First-principles data

PET-OMat-S (machine-learned potential) predicts that I incorporated on the Se sublattice in ordered Bi2Se0.5S0.5 (P-3m1, trigonal) (sublattice concentration 1/6) has a substitution energy of -0.3 eV.
WC gives CsTlK2S2 (Pmn21) a median energy of the optical transitions of 4.324 eV.
GGA-PBEsol gives PtAgCu2 (I4/mmm, tetragonal) a volume of 14 Å³/atom.
PET-MAD-S 1.6 (machine-learned potential) gives Cu6Al (R-3m, rhombohedral) a formation energy of 0.0 eV/atom.
HISS predicts that a neutral Hf-site vacancy (12-fold site) in Hf3PTe3 (P21/m, monoclinic) (periodic cell with 28 atoms) has a density of states within about 0.4 eV of the Fermi level of 0.289 states/eV per atom.
GGA-PBEsol predicts that a (110) slab of MgHfIr2 (P4/mmm, tetragonal) (thickness t = 11.4 Å) has a calculated band gap of 0.0 eV.
GGA-PBEsol predicts that Au incorporated on the Ge sublattice (site 1 of 3) in IrGe4 (P3121, trigonal) (sublattice concentration 1/24) has a density of states within about 0.4 eV of the Fermi level of 0.288 states/eV per atom.
r²SCAN gives the (110) surface of Rb2HgO2 (I4/mmm) (5.8 Å film) an electron affinity of 1.2 eV.
PBEsol+DMFT predicts that the (10-10) surface of RbVBr3 (P63/mmc) (6.3 Å film) has a largest lasting moment of a d shell in the paramagnet of 2.968 μB and a largest instantaneous moment of a d shell of 3.051 μB.
AK13 predicts that Mn incorporated on the Si sublattice in Si2CN4 (Aea2, orthorhombic) (12.5% Mn substitution) has a net spin moment of the cell of 3 μB and a largest spin moment on one atom of 2.875 μB.
PET-OMat-S (machine-learned potential) gives Hg8N4I3Cl (P-3m1, trigonal) a volume of 29 Å³/atom.
r2SCAN+rVV10 predicts that a nanosheet of Zr2TiMoSe8 (C2/m, monoclinic) (layer number N = 1) has a mean distance to the nearest neighbour of 2.590 Å, a height between the outermost atoms of 3.235 Å, a lattice constant a of 7.223 Å and a lattice constant b of 12.51 Å.
HSE06 predicts that Ca incorporated on the Ba sublattice (10-fold site) in Ba2GeBi2 (C2/m, monoclinic) (sublattice concentration 1/12) has a calculated gap between filled and empty levels of 0.063 eV.
r²SCAN gives Ba3Mg3In2Ga (P-62m, hexagonal) a volume of 33 Å³/atom.
GGA-PBEsol gives IrIn2BiO8 (Cmmm) (remark: not the ground state) a lowest optical phonon at the zone centre (negative if imaginary) of 72.18 cm⁻¹.
r²SCAN predicts that Li incorporated on the Cu sublattice in TiCu3 (P63/mmc, hexagonal) (sublattice concentration 1/18) has a substitution energy of 0.4 eV.
GGA-PBEsol predicts that a (110) film of CuGeP2 (about 8 Å thick (on the ordered crystal's own axes), with Sb for the outermost P) has a mean distance to the nearest neighbour of 2.279 Å, a height between the outermost atoms of 6.937 Å and a distance from a replaced site to the nearest atom of the rest of the film of 2.527 Å.
HSE06 gives Bi substituting for Zr in monoclinic ZrO2 (P21/c) (1 in 16) a substitution energy of 9.2 eV.
GGA-PBEsol predicts that V7PbAl4C4 (P-6m2, hexagonal) (mid pair) has a density of states within about 0.4 eV of the Fermi level of 0.620 states/eV per atom.
optB88-vdW predicts that Zr2V3IrGa2 (Imm2) (remark: doubtful: it includes the strain energy of another functional's geometry) has an energy of mixing from Zr5IrGa2 and V5IrGa2 in the I4/mmm structure of 135.4 meV/atom.
HSE06 gives Hg incorporated on the Zn sublattice in Cd2Zn2S3Se (Amm2, orthorhombic) (sublattice concentration 1/8) a calculated widest gap near the Fermi level of 1.914 eV and a calculated gap between filled and empty levels of 1.914 eV.
PET-OMAD-S (machine-learned potential) gives BaCa2Mg (P4/mmm) an elastic constant C44 of 13.73 GPa, a Poisson's ratio (Hill average) of 0.240, a longitudinal speed of sound in a polycrystal of 3.372 km/s, a transverse speed of sound in a polycrystal of 1.973 km/s and an elastic Debye temperature of 191.0 K.
r²SCAN gives Ge incorporated on the P sublattice in BaGaP2O8 (C2/m, monoclinic) (sublattice concentration 1/6) a lattice constant a of 8.140 Å, a lattice constant b of 5.204 Å, a lattice constant c of 7.793 Å, a mean distance from the doped site to its 4 nearest neighbours of 1.745 Å and a change in volume per atom of 1.240 %.
HSE06 predicts that a neutral interstitial H atom in PtNi3Zn4 (Pmmm, orthorhombic) (periodic cell with 32 atoms) has a density of states within about 0.4 eV of the Fermi level of 0.222 states/eV per atom.